First-principles data

1. polar orthorhombic (Pca21) HfO2 with Fe on 18.8% of the cation sites and compensating vacancies on 4.69% of the O sites, stress-free, one quasi-random Hf26Fe6O61 cell, single domain, axis 1 the long one and 3 along the polarization as counted from fluorite: PBEsol (remark: not checked against measurements; the gap is narrow, which makes responses unsure) C11 279 GPa, C22 332 GPa, C33 337 GPa, C23 108 GPa, C13 83 GPa, C12 105 GPa